Calculated properties

We ran r2SCAN+rVV10 with HSE06 band edges on P4/mmm TiAl(101) on P3121 GaPO4(10-12), fit 2 (remark: this method failed a lab check: a barrier's change between two metals on one substrate) and found that its ΦBn is 2.29 eV and its ΦBp is 4.42 eV. We ran r2SCAN+rVV10 with HSE06 band edges on W₅Si₃(101) on top of MgSiN₂(010) (remark: this method failed a lab check: a barrier's change between two metals on one substrate) and found that its ΦBn is 2.22 eV and its ΦBp is 3.37 eV. When Al(100) on top of SnO(001) is calculated with r2SCAN+rVV10 with HSE06 band edges (remark: this method failed a lab check: a barrier's change between two metals on one substrate), the ΦBn is -0.184 eV and the ΦBp is 0.427 eV. When TiN(100) on top of Li₃P(0001) is calculated with r2SCAN+rVV10 with HSE06 band edges (remark: this method failed a lab check: a barrier's change between two metals on one substrate), the ΦBn is -0.218 eV and the ΦBp is 1.50 eV.